Ca1 Mg1 P2 Se6, neutral Mg-on-Se antisite (Mg_{Se}) in a sheet, 30-atom cell, from the pure elements by MACE-MPA-0 (machine-learned potential) => formation energy E_f 1.45 eV
Ca8AuBi5 intermetallic (I-4, No. 82), neutral C interstitial defect (C_{i}), 28-atom cell, from the pure elements by r2SCAN+D3(BJ) => formation energy E_f 3.15 eV
B1 Ga1 N1 P1 (P3m1, No. 156), neutral native Ga interstitial (Ga_{i}), 36-atom cell, from the pure elements by r2SCAN+rVV10 (remark: doubtful: it includes the strain energy of another functional's geometry) => formation energy E_f 7.60 eV
O4 Rb2 Te1 (I4/mmm, No. 139), neutral H interstitial defect (H_{i}), 35-atom cell, from the pure elements by MS-B86bl (remark: doubtful: it includes the strain energy of another functional's geometry) => formation energy E_f 0.29 eV
KMgAuSe2 (potassium magnesium gold selenide) (P2/c, No. 13), neutral K vacancy (V_{K}), 30-atom cell, from the pure elements by PBEsol (remark: doubtful: it relaxed to a cell whose proportions differ from the given one's by over 8%) => formation energy E_f 3.04 eV
W2MoAl3N6 (P3m1), neutral N vacancy (site 4 of 6), 48-atom cell, from the pure elements by r2SCAN (remark: doubtful) => formation energy E_f 2.29 eV
Ge1 O8 Sn3 (Cm, No. 8), neutral Ge-on-Sn antisite (Ge_{Sn}) (site 3 of 3), 36-atom cell, from the pure elements by PBEsol+D3(BJ) (remark: doubtful: it includes the strain energy of another functional's geometry) => formation energy E_f 0.23 eV
K2ZnBr4 (P21/m), neutral Zn vacancy, 28-atom cell, from the pure elements by r2SCAN => formation energy E_f 4.74 eV
EuCuSb (europium copper antimonide) (P63/mmc, No. 194), neutral native Sb interstitial (Sb_{i}), 24-atom cell, from the pure elements by PBEsol => formation energy E_f 2.18 eV
Cs2CaCd2Te4 (cesium calcium cadmium telluride) (C2/m, No. 12), neutral Te vacancy (V_{Te}) (3-fold site), 36-atom cell, from the pure elements by r2SCAN+D3(BJ)-ATM (remark: doubtful: it includes the strain energy of another functional's geometry) => formation energy E_f 2.61 eV
LaMn2Al2C (lanthanum manganese aluminum carbide) (P4/mmm, No. 123), neutral La vacancy (V_{La}), 24-atom cell, from the pure elements by MACE-MPA-0 (machine-learned potential) => formation energy E_f 3.24 eV
TaNb2WS8 (tantalum niobium tungsten sulfide) (Imm2, No. 44), neutral W-on-Nb antisite (W_{Nb}), 24-atom cell, from the pure elements by rVV10 => formation energy E_f 0.79 eV